Computed values

DFT-PBE predicts that LaYScAlO$_6$ (#146) (+2.4% biaxial strain in the (10-10) plane, other dimensions held) has a ΔE vs. the undeformed cell of 13.30 meV atom⁻¹ and an avg. in-plane stress (+ = tension) of 7.289 GPa.

PET-OMAD-S (machine-learned potential) predicts that 211 MAX phase V$_2$AlC (+1% biaxial strain in the (0001) plane) has a ΔE vs. the undeformed cell of 2.393 meV atom⁻¹ and an avg. in-plane stress (+ = tension) of 3.231 GPa.